Relaxed structures from a DFT study of Ti on Ag's site at the 1/2⟨110⟩ edge dislocation in Ag (Fm-3m)

They can include metastable forms and reference structures, such as a clean host or a free molecule. Learned potentials proposed many of the starting structures, and made any amorphous part.

The defect in the dipole's cell (Ag743Ti), relaxed in PBEsol with the first 500 atoms held:
744
Lattice="44.7243 0 0 0.0742 28.0606 2.4825 0 0 9.93" pbc="T T T"
Ag 2.851 1.278 0.74
Ag 17.828 1.309 0.727
Ag 5.831 1.37 0.713
Ag 8.823 1.406 0.7
Ag 11.834 1.407 0.698
Ag 14.84 1.382 0.706
Ag 26.768 0.944 0.816
Ag 29.738 0.881 0.825
Ag 32.713 0.858 0.827
Ag 35.686 0.871 0.828
Ag 38.652 0.923 0.821
Ag 41.619 1.02 0.801
Ag 23.794 1.052 0.793
Ag 44.594 1.149 0.772
Ag 20.813 1.187 0.76
Ag 2.205 8.219 0.763
Ag 18.615 8.267 0.823
Ag 4.942 8.344 0.886
Ag 15.89 8.344 0.969
Ag 7.666 8.354 1.034
Ag 10.408 8.318 1.119
Ag 13.159 8.323 1.093
Ag 7.291 3.689 1.427
Ag 10.323 3.689 1.405
Ag 13.361 3.683 1.412
Ag 16.388 3.652 1.448
Ag 22.384 3.413 1.539
Ag 1.283 3.509 1.516
Ag 19.396 3.549 1.497
Ag 4.277 3.631 1.471
Ag 36.99 10.206 1.524
Ag 39.812 10.262 1.542
Ag 28.304 3.215 1.581
Ag 31.247 3.175 1.585
Ag 34.188 3.17 1.587
Ag 37.128 3.201 1.586
Ag 25.353 3.294 1.567
Ag 40.073 3.27 1.574
Ag 43.03 3.377 1.551
Ag 42.62 10.367 1.566
Ag 0.684 10.513 1.605
Ag 39.712 17.345 1.584
Ag 3.462 10.659 1.667
Ag 6.243 10.733 1.748
Ag 17.342 10.686 1.708
Ag 42.49 17.479 1.653
Ag 0.55 17.631 1.697
Ag 3.353 17.748 1.724
Ag 6.171 17.817 1.743
Ag 14.646 17.824 1.748
Ag 9.02 10.729 1.817
Ag 11.79 10.718 1.832
Ag 14.562 10.723 1.789
Ag 8.997 17.844 1.758
Ag 11.822 17.844 1.761
Ag 8.808 5.973 2.09
Ag 11.844 5.965 2.076
Ag 14.892 5.957 2.115
Ag 17.975 5.896 2.209
Ag 5.738 5.956 2.161
Ag 41.464 5.625 2.344
Ag 23.972 5.651 2.331
Ag 44.409 5.737 2.311
Ag 21.005 5.773 2.288
Ag 2.676 5.865 2.253
Ag 29.819 5.511 2.363
Ag 32.726 5.492 2.366
Ag 35.631 5.503 2.367
Ag 38.542 5.545 2.361
Ag 26.904 5.562 2.354
Ag 38.371 12.588 2.378
Ag 41.173 12.672 2.41
Ag 43.964 12.809 2.443
Ag 7.437 27.154 2.445
Ag 10.408 27.176 2.444
Ag 13.383 27.163 2.445
Ag 2.026 12.96 2.481
Ag 4.818 13.067 2.527
Ag 40.976 19.775 2.482
Ag 40.269 26.726 2.541
Ag 43.249 26.849 2.509
Ag 1.503 26.981 2.479
Ag 19.326 27.015 2.471
Ag 4.472 27.089 2.455
Ag 16.354 27.112 2.452
Ag 7.614 13.105 2.576
Ag 10.404 13.104 2.605
Ag 13.193 13.098 2.594
Ag 15.985 13.076 2.55
Ag 43.745 19.926 2.555
Ag 1.839 20.052 2.575
Ag 4.688 20.14 2.578
Ag 7.549 20.188 2.581
Ag 10.413 20.203 2.584
Ag 13.275 20.193 2.583
Ag 34.289 26.625 2.573
Ag 37.287 26.649 2.564
Ag 1.36 1.215 3.238
Ag 4.34 1.331 3.207
Ag 19.32 1.252 3.226
Ag 7.325 1.394 3.187
Ag 10.328 1.41 3.181
Ag 13.339 1.399 3.183
Ag 16.335 1.353 3.197
Ag 34.17 7.833 3.171
Ag 37.033 7.854 3.174
Ag 39.893 7.911 3.177
Ag 42.737 8.008 3.181
Ag 0.821 8.142 3.21
Ag 39.749 14.986 3.238
Ag 28.253 0.907 3.305
Ag 31.225 0.865 3.309
Ag 34.2 0.86 3.31
Ag 37.169 0.891 3.308
Ag 25.282 0.993 3.289
Ag 40.134 0.966 3.295
Ag 22.304 1.118 3.26
Ag 43.105 1.082 3.269
Ag 19.987 8.192 3.252
Ag 3.578 8.291 3.299
Ag 42.539 15.107 3.282
Ag 0.601 15.26 3.319
Ag 17.251 8.322 3.375
Ag 6.304 8.363 3.445
Ag 3.395 15.386 3.351
Ag 6.198 15.457 3.383
Ag 9.004 15.478 3.409
Ag 11.808 15.476 3.415
Ag 14.612 15.46 3.395
Ag 0.195 22.325 3.434
Ag 3.134 22.431 3.405
Ag 6.052 22.502 3.391
Ag 8.961 22.537 3.387
Ag 11.866 22.54 3.388
Ag 14.774 22.515 3.392
Ag 14.527 8.338 3.522
Ag 41.941 22.197 3.485
Ag 9.034 8.334 3.572
Ag 11.785 8.315 3.603
Ag 38.895 22.092 3.571
Ag 5.781 3.67 3.93
Ag 8.806 3.692 3.894
Ag 11.843 3.686 3.887
Ag 14.876 3.675 3.91
Ag 23.871 3.349 4.037
Ag 41.549 3.32 4.047
Ag 44.516 3.442 4.017
Ag 20.892 3.481 4.002
Ag 2.778 3.575 3.977
Ag 17.894 3.609 3.955
Ag 38.402 10.228 4.015
Ag 41.218 10.309 4.035
Ag 26.83 3.249 4.058
Ag 29.776 3.19 4.066
Ag 32.718 3.168 4.068
Ag 35.658 3.181 4.069
Ag 38.599 3.23 4.064
Ag 44.016 10.436 4.065
Ag 2.073 10.59 4.115
Ag 41.101 17.405 4.104
Ag 4.852 10.708 4.189
Ag 15.952 10.715 4.233
Ag 43.88 17.557 4.16
Ag 1.949 17.695 4.195
Ag 4.76 17.789 4.216
Ag 7.584 17.835 4.234
Ag 10.41 17.846 4.244
Ag 13.234 17.837 4.239
Ag 43.327 24.556 4.23
Ag 1.575 24.684 4.197
Ag 4.529 24.784 4.176
Ag 7.472 24.844 4.168
Ag 16.298 24.805 4.175
Ag 10.412 24.866 4.168
Ag 13.353 24.854 4.169
Ag 7.633 10.738 4.27
Ag 10.406 10.721 4.314
Ag 13.175 10.72 4.3
Ag 37.328 24.352 4.319
Ag 40.337 24.427 4.273
Ag 16.433 5.937 4.64
Ag 7.278 5.972 4.6
Ag 10.327 5.968 4.559
Ag 13.363 5.963 4.571
Ag 19.499 5.839 4.736
Ag 4.199 5.92 4.693
Ag 28.363 5.532 4.842
Ag 31.273 5.498 4.847
Ag 34.178 5.494 4.849
Ag 37.086 5.52 4.848
Ag 25.441 5.602 4.827
Ag 40.001 5.581 4.837
Ag 22.495 5.708 4.795
Ag 42.932 5.678 4.812
Ag 1.173 5.801 4.769
Ag 39.773 12.623 4.877
Ag 42.57 12.736 4.909
Ag 0.633 12.886 4.944
Ag 39.609 19.711 4.902
Ag 2.988 27.04 4.948
Ag 5.954 27.127 4.931
Ag 14.869 27.143 4.93
Ag 17.839 27.069 4.942
Ag 8.922 27.17 4.926
Ag 11.896 27.174 4.927
Ag 3.421 13.022 4.986
Ag 6.216 13.094 5.035
Ag 42.354 19.851 5.01
Ag 38.779 26.68 5.037
Ag 41.759 26.784 5.008
Ag 44.739 26.916 4.976
Ag 20.815 26.952 4.968
Ag 9.01 13.107 5.078
Ag 11.798 13.101 5.087
Ag 14.588 13.092 5.058
Ag 0.425 19.994 5.052
Ag 3.261 20.101 5.06
Ag 6.118 20.168 5.062
Ag 8.981 20.199 5.065
Ag 11.844 20.201 5.067
Ag 14.705 20.178 5.064
Ag 35.791 26.632 5.053
Ag 44.594 1.149 5.736
Ag 20.813 1.187 5.725
Ag 2.851 1.278 5.705
Ag 17.828 1.309 5.692
Ag 5.831 1.37 5.678
Ag 8.823 1.406 5.665
Ag 11.834 1.407 5.663
Ag 14.84 1.382 5.671
Ag 35.602 7.84 5.655
Ag 38.464 7.878 5.658
Ag 41.318 7.954 5.66
Ag 44.147 8.07 5.673
Ag 2.206 8.219 5.728
Ag 41.145 15.039 5.744
Ag 26.768 0.944 5.781
Ag 29.738 0.881 5.79
Ag 32.713 0.858 5.792
Ag 35.686 0.87 5.793
Ag 38.651 0.923 5.786
Ag 41.619 1.02 5.766
Ag 23.794 1.052 5.758
Ag 18.615 8.267 5.788
Ag 43.932 15.184 5.784
Ag 1.997 15.329 5.818
Ag 4.796 15.429 5.849
Ag 4.942 8.344 5.851
Ag 15.89 8.344 5.934
Ag 7.601 15.472 5.88
Ag 10.407 15.479 5.898
Ag 13.21 15.471 5.89
Ag 43.437 22.262 5.939
Ag 1.668 22.382 5.9
Ag 4.594 22.471 5.879
Ag 7.507 22.523 5.871
Ag 10.414 22.542 5.87
Ag 13.32 22.531 5.872
Ag 16.231 22.489 5.879
Ag 7.666 8.354 5.999
Ag 40.428 22.137 6.005
Ag 10.408 8.318 6.084
Ag 13.159 8.323 6.058
Ag 4.277 3.631 6.436
Ag 7.291 3.689 6.392
Ag 10.324 3.689 6.37
Ag 13.361 3.683 6.378
Ag 16.388 3.652 6.413
Ag 28.304 3.215 6.546
Ag 25.353 3.294 6.532
Ag 40.073 3.27 6.54
Ag 22.384 3.413 6.504
Ag 43.03 3.377 6.516
Ag 1.283 3.509 6.481
Ag 19.396 3.549 6.462
Ag 36.99 10.206 6.489
Ag 39.812 10.262 6.507
Ag 42.62 10.367 6.531
Ag 39.712 17.345 6.549
Ag 31.247 3.175 6.55
Ag 34.188 3.17 6.552
Ag 37.128 3.201 6.55
Ag 0.684 10.512 6.57
Ag 3.462 10.659 6.632
Ag 42.49 17.479 6.618
Ag 8.942 24.859 6.65
Ag 6.243 10.733 6.713
Ag 17.343 10.687 6.673
Ag 0.55 17.631 6.662
Ag 3.353 17.748 6.689
Ag 6.171 17.817 6.708
Ag 8.997 17.844 6.723
Ag 11.822 17.844 6.725
Ag 14.646 17.824 6.713
Ag 41.834 24.489 6.733
Ag 0.092 24.622 6.695
Ag 3.054 24.738 6.667
Ag 6.001 24.819 6.653
Ag 14.825 24.834 6.654
Ag 17.773 24.765 6.664
Ag 11.883 24.864 6.651
Ag 9.02 10.73 6.781
Ag 11.79 10.718 6.797
Ag 14.563 10.723 6.754
Ag 38.835 24.379 6.779
Ag 11.843 5.965 7.041
Ag 5.738 5.956 7.126
Ag 8.807 5.973 7.055
Ag 14.893 5.957 7.08
Ag 2.676 5.865 7.218
Ag 17.974 5.896 7.174
Ag 29.819 5.511 7.328
Ag 32.726 5.492 7.331
Ag 35.631 5.503 7.332
Ag 38.542 5.546 7.326
Ag 26.904 5.562 7.319
Ag 41.464 5.625 7.309
Ag 23.972 5.651 7.296
Ag 44.409 5.737 7.276
Ag 21.005 5.773 7.252
Ag 38.371 12.589 7.343
Ag 41.173 12.673 7.375
Ag 43.964 12.809 7.408
Ag 2.026 12.96 7.446
Ag 40.976 19.775 7.447
Ag 1.503 26.981 7.444
Ag 19.326 27.015 7.436
Ag 4.472 27.089 7.42
Ag 16.354 27.112 7.416
Ag 7.437 27.154 7.41
Ag 10.408 27.176 7.409
Ag 13.383 27.163 7.411
Ag 4.818 13.067 7.492
Ag 7.614 13.105 7.541
Ag 15.985 13.076 7.515
Ag 43.745 19.926 7.52
Ag 1.839 20.052 7.54
Ag 4.688 20.14 7.543
Ag 7.549 20.188 7.546
Ag 10.413 20.203 7.549
Ag 13.275 20.193 7.548
Ag 34.289 26.625 7.538
Ag 37.287 26.649 7.529
Ag 40.269 26.726 7.506
Ag 43.249 26.849 7.474
Ag 10.404 13.104 7.57
Ag 13.192 13.098 7.559
Ag 10.327 1.41 8.146
Ag 13.339 1.398 8.148
Ag 34.17 7.833 8.136
Ag 37.033 7.854 8.139
Ag 39.893 7.911 8.141
Ag 42.737 8.008 8.146
Ag 22.304 1.118 8.225
Ag 43.105 1.082 8.234
Ag 1.36 1.215 8.203
Ag 4.34 1.331 8.172
Ag 19.32 1.252 8.191
Ag 7.325 1.394 8.152
Ag 16.335 1.353 8.162
Ag 0.821 8.142 8.175
Ag 19.987 8.192 8.217
Ag 39.749 14.986 8.203
Ag 42.539 15.107 8.247
Ag 28.253 0.907 8.27
Ag 31.225 0.865 8.274
Ag 34.2 0.86 8.275
Ag 37.169 0.891 8.273
Ag 25.282 0.993 8.254
Ag 40.134 0.966 8.26
Ag 3.578 8.291 8.264
Ag 17.251 8.322 8.34
Ag 0.601 15.26 8.284
Ag 3.395 15.386 8.316
Ag 6.198 15.457 8.348
Ag 6.304 8.363 8.41
Ag 9.004 15.478 8.374
Ag 11.808 15.476 8.38
Ag 14.612 15.46 8.36
Ag 41.941 22.198 8.45
Ag 0.196 22.325 8.399
Ag 3.134 22.43 8.37
Ag 6.052 22.502 8.356
Ag 8.961 22.537 8.352
Ag 11.866 22.54 8.353
Ag 14.774 22.515 8.357
Ag 9.034 8.333 8.537
Ag 14.527 8.338 8.487
Ag 38.895 22.092 8.536
Ag 11.785 8.315 8.568
Ag 2.778 3.575 8.942
Ag 17.894 3.609 8.92
Ag 5.782 3.67 8.895
Ag 8.805 3.692 8.86
Ag 11.843 3.686 8.852
Ag 14.877 3.675 8.874
Ag 26.83 3.249 9.023
Ag 29.776 3.19 9.031
Ag 32.718 3.168 9.033
Ag 35.658 3.181 9.034
Ag 38.599 3.23 9.029
Ag 23.871 3.349 9.002
Ag 41.55 3.319 9.012
Ag 44.516 3.442 8.982
Ag 20.893 3.481 8.967
Ag 38.402 10.228 8.98
Ag 41.218 10.309 9
Ag 44.016 10.436 9.03
Ag 2.073 10.59 9.08
Ag 41.101 17.405 9.068
Ag 43.88 17.557 9.124
Ag 4.529 24.783 9.141
Ag 7.472 24.844 9.133
Ag 16.298 24.805 9.14
Ag 10.413 24.866 9.133
Ag 13.353 24.854 9.134
Ag 4.852 10.708 9.154
Ag 7.633 10.737 9.235
Ag 15.952 10.715 9.198
Ag 1.949 17.695 9.159
Ag 4.761 17.789 9.18
Ag 7.584 17.835 9.198
Ag 10.41 17.847 9.208
Ag 13.234 17.837 9.203
Ag 40.337 24.427 9.238
Ag 43.327 24.556 9.195
Ag 1.575 24.684 9.162
Ag 10.405 10.721 9.279
Ag 13.175 10.721 9.265
Ag 37.328 24.352 9.284
Ag 10.328 5.968 9.524
Ag 13.363 5.963 9.535
Ag 16.434 5.937 9.606
Ag 7.278 5.973 9.566
Ag 1.173 5.801 9.734
Ag 19.5 5.839 9.701
Ag 4.199 5.92 9.658
Ag 28.363 5.532 9.807
Ag 31.273 5.498 9.812
Ag 34.178 5.494 9.814
Ag 37.086 5.52 9.813
Ag 25.441 5.602 9.792
Ag 40.001 5.581 9.802
Ag 22.495 5.708 9.76
Ag 42.932 5.678 9.777
Ag 39.773 12.623 9.842
Ag 42.57 12.736 9.874
Ag 0.633 12.886 9.909
Ag 39.609 19.711 9.866
Ag 44.739 26.916 9.94
Ag 2.988 27.04 9.912
Ag 20.815 26.952 9.932
Ag 5.954 27.127 9.895
Ag 14.869 27.143 9.894
Ag 17.839 27.069 9.906
Ag 8.921 27.17 9.89
Ag 11.896 27.174 9.892
Ag 3.421 13.022 9.951
Ag 6.216 13.094 10
Ag 9.01 13.106 10.043
Ag 14.588 13.092 10.023
Ag 42.354 19.851 9.974
Ag 0.425 19.994 10.016
Ag 3.261 20.101 10.024
Ag 6.118 20.168 10.026
Ag 8.981 20.199 10.029
Ag 11.844 20.201 10.031
Ag 14.705 20.178 10.028
Ag 35.791 26.632 10.017
Ag 38.779 26.68 10.001
Ag 41.759 26.784 9.972
Ag 11.798 13.101 10.052
Ag 35.602 7.84 10.62
Ag 38.464 7.878 10.623
Ag 41.318 7.954 10.625
Ag 44.147 8.07 10.638
Ag 41.145 15.039 10.708
Ag 43.932 15.184 10.748
Ag 1.997 15.329 10.782
Ag 4.796 15.429 10.813
Ag 7.601 15.472 10.844
Ag 4.595 22.471 10.843
Ag 7.507 22.523 10.835
Ag 10.414 22.542 10.834
Ag 13.32 22.531 10.836
Ag 16.231 22.489 10.843
Ag 10.406 15.479 10.862
Ag 13.21 15.471 10.854
Ag 43.437 22.262 10.903
Ag 1.668 22.382 10.864
Ag 40.428 22.137 10.969
Ag 3.054 24.739 11.631
Ag 6.002 24.819 11.617
Ag 14.825 24.834 11.618
Ag 17.773 24.765 11.628
Ag 8.943 24.859 11.614
Ag 11.883 24.864 11.615
Ag 38.835 24.379 11.743
Ag 41.834 24.489 11.697
Ag 0.092 24.622 11.659
Ag 21.37 8.112 0.733
Ag 28.516 10.225 1.527
Ag 31.339 10.192 1.512
Ag 34.164 10.189 1.512
Ag 25.703 10.293 1.551
Ag 22.903 10.406 1.585
Ag 20.122 10.563 1.635
Ag 25.842 17.375 1.574
Ag 23.058 17.516 1.643
Ag 20.273 17.664 1.699
Ag 17.466 17.768 1.725
Ag 30.028 19.698 2.213
Ag 32.776 19.719 2.152
Ag 35.522 19.693 2.204
Ag 32.759 12.558 2.337
Ag 35.565 12.558 2.349
Ag 38.248 19.675 2.344
Ag 27.154 12.611 2.386
Ag 29.957 12.569 2.351
Ag 24.357 12.707 2.42
Ag 27.301 19.701 2.354
Ag 21.569 12.855 2.457
Ag 18.779 12.996 2.499
Ag 24.574 19.805 2.487
Ag 25.292 26.755 2.535
Ag 22.304 26.886 2.503
Ag 21.802 19.96 2.551
Ag 18.984 20.08 2.573
Ag 16.134 20.155 2.578
Ag 31.276 26.63 2.572
Ag 28.275 26.668 2.56
Ag 31.308 7.836 3.17
Ag 25.596 7.934 3.177
Ag 28.447 7.868 3.172
Ag 22.768 8.042 3.196
Ag 31.373 14.935 3.154
Ag 34.161 14.928 3.152
Ag 36.954 14.932 3.189
Ag 25.789 15.017 3.235
Ag 28.581 14.954 3.184
Ag 23 15.147 3.287
Ag 20.211 15.297 3.323
Ag 17.415 15.406 3.361
Ag 20.631 22.357 3.432
Ag 17.692 22.454 3.403
Ag 23.61 22.23 3.481
Ag 26.655 22.113 3.575
Ag 29.729 22.068 3.656
Ag 32.777 22.068 3.679
Ag 35.817 22.061 3.654
Ag 32.768 17.315 3.921
Ag 35.542 17.301 3.949
Ag 27.108 10.245 4.023
Ag 29.927 10.203 4.001
Ag 32.751 10.191 3.992
Ag 35.578 10.193 3.999
Ag 24.3 10.341 4.049
Ag 27.223 17.332 4.028
Ag 30.006 17.31 3.954
Ag 38.32 17.309 4.025
Ag 21.512 10.485 4.089
Ag 24.44 17.438 4.102
Ag 18.733 10.633 4.151
Ag 21.668 17.593 4.159
Ag 18.87 17.723 4.194
Ag 16.058 17.801 4.22
Ag 22.227 24.588 4.224
Ag 19.252 24.715 4.192
Ag 31.257 24.346 4.346
Ag 34.298 24.343 4.348
Ag 28.229 24.373 4.316
Ag 25.217 24.459 4.269
Ag 31.398 19.713 4.648
Ag 34.151 19.712 4.646
Ag 28.555 12.587 4.847
Ag 31.358 12.561 4.825
Ag 34.163 12.555 4.822
Ag 36.968 12.568 4.845
Ag 28.662 19.684 4.762
Ag 36.886 19.674 4.751
Ag 25.754 12.653 4.883
Ag 22.961 12.777 4.923
Ag 25.942 19.734 4.912
Ag 20.175 12.93 4.959
Ag 17.383 13.045 5.007
Ag 23.195 19.884 5.008
Ag 20.399 20.026 5.049
Ag 26.783 26.702 5.035
Ag 23.798 26.818 5.002
Ag 17.561 20.122 5.058
Ag 29.774 26.643 5.052
Ag 32.782 26.624 5.055
Ag 29.977 14.939 5.648
Ag 32.768 14.931 5.63
Ag 35.557 14.927 5.649
Ag 29.875 7.848 5.654
Ag 32.74 7.83 5.651
Ag 27.019 7.894 5.66
Ag 24.179 7.982 5.667
Ag 21.37 8.111 5.697
Ag 27.185 14.971 5.693
Ag 38.352 14.95 5.695
Ag 24.393 15.073 5.745
Ag 21.605 15.224 5.787
Ag 18.814 15.359 5.825
Ag 16.013 15.44 5.86
Ag 22.116 22.294 5.935
Ag 19.158 22.41 5.898
Ag 25.122 22.169 6.003
Ag 28.193 22.084 6.099
Ag 37.353 22.066 6.1
Ag 31.256 22.067 6.155
Ag 34.293 22.064 6.158
Ag 31.386 17.313 6.421
Ag 34.154 17.309 6.407
Ag 28.516 10.225 6.492
Ag 31.341 10.188 6.477
Ag 34.164 10.19 6.476
Ag 25.703 10.293 6.516
Ag 22.901 10.401 6.548
Ag 28.606 17.31 6.481
Ag 36.929 17.296 6.467
Ag 20.122 10.564 6.6
Ag 25.837 17.369 6.561
Ag 23.055 17.515 6.623
Ag 20.271 17.664 6.659
Ag 17.466 17.768 6.691
Ag 23.719 24.523 6.729
Ag 20.737 24.655 6.688
Ag 32.778 24.345 6.833
Ag 35.816 24.342 6.819
Ag 26.722 24.398 6.778
Ag 29.742 24.351 6.818
Ag 32.774 19.718 7.114
Ag 30.028 19.705 7.174
Ag 35.523 19.691 7.17
Ag 29.959 12.565 7.314
Ag 32.76 12.557 7.303
Ag 35.564 12.559 7.314
Ag 27.301 19.68 7.33
Ag 38.248 19.675 7.309
Ag 27.154 12.617 7.35
Ag 24.355 12.704 7.383
Ag 21.569 12.854 7.423
Ag 24.571 19.81 7.449
Ag 18.781 12.997 7.465
Ag 21.803 19.96 7.518
Ag 18.982 20.079 7.537
Ag 16.134 20.155 7.544
Ag 31.276 26.629 7.538
Ag 28.276 26.665 7.527
Ag 25.292 26.752 7.501
Ag 22.306 26.884 7.467
Ag 31.307 7.837 8.136
Ag 25.596 7.936 8.143
Ag 28.447 7.87 8.137
Ag 31.37 14.935 8.116
Ag 34.159 14.929 8.119
Ag 22.769 8.043 8.161
Ag 36.952 14.932 8.153
Ag 25.793 15.032 8.204
Ag 28.577 14.965 8.155
Ag 23.002 15.146 8.249
Ag 20.214 15.298 8.29
Ag 17.416 15.407 8.325
Ag 23.608 22.232 8.448
Ag 20.63 22.358 8.394
Ag 17.692 22.455 8.369
Ag 26.655 22.107 8.535
Ag 29.734 22.073 8.621
Ag 32.77 22.065 8.645
Ag 35.817 22.06 8.619
Ag 29.99 17.31 8.918
Ag 32.783 17.314 8.886
Ag 35.548 17.3 8.914
Ag 29.926 10.207 8.966
Ag 32.752 10.188 8.957
Ag 35.578 10.193 8.964
Ag 24.302 10.346 9.014
Ag 27.108 10.253 8.987
Ti 27.224 17.339 8.991
Ag 38.325 17.309 8.99
Ag 21.511 10.482 9.055
Ag 18.733 10.634 9.116
Ag 24.456 17.435 9.066
Ag 21.654 17.595 9.124
Ag 18.864 17.723 9.16
Ag 16.053 17.802 9.185
Ag 25.221 24.451 9.235
Ag 22.223 24.591 9.189
Ag 19.252 24.715 9.157
Ag 31.261 24.349 9.313
Ag 34.296 24.341 9.311
Ag 28.227 24.366 9.282
Ag 31.397 19.711 9.615
Ag 34.148 19.709 9.609
Ag 28.664 19.674 9.728
Ag 36.885 19.674 9.716
Ag 28.555 12.591 9.814
Ag 31.359 12.56 9.787
Ag 34.163 12.554 9.789
Ag 36.969 12.567 9.809
Ag 25.756 12.66 9.849
Ag 22.961 12.776 9.885
Ag 20.174 12.93 9.926
Ag 25.944 19.724 9.869
Ag 17.383 13.045 9.971
Ag 23.199 19.884 9.976
Ag 20.4 20.025 10.011
Ag 17.563 20.123 10.024
Ag 29.772 26.641 10.017
Ag 32.784 26.625 10.021
Ag 26.782 26.7 9.999
Ag 23.8 26.815 9.965
Ag 32.739 7.831 10.617
Ag 27.019 7.897 10.623
Ag 29.876 7.85 10.618
Ag 24.179 7.985 10.631
Ag 29.981 14.937 10.615
Ag 32.768 14.931 10.595
Ag 35.559 14.926 10.615
Ag 27.186 14.991 10.649
Ag 38.353 14.95 10.66
Ag 24.392 15.072 10.711
Ag 21.607 15.224 10.753
Ag 16.013 15.439 10.826
Ag 18.813 15.359 10.789
Ag 22.115 22.294 10.899
Ag 19.16 22.41 10.862
Ag 25.119 22.17 10.972
Ag 28.198 22.086 11.066
Ag 31.252 22.066 11.122
Ag 34.293 22.064 11.119
Ag 37.353 22.067 11.066
Ag 28.609 17.318 11.421
Ag 31.388 17.316 11.37
Ag 34.156 17.309 11.378
Ag 36.93 17.297 11.43
Ag 26.721 24.399 11.745
Ag 23.717 24.527 11.694
Ag 20.737 24.654 11.654
Ag 32.778 24.344 11.798
Ag 35.815 24.342 11.784
Ag 29.741 24.353 11.785
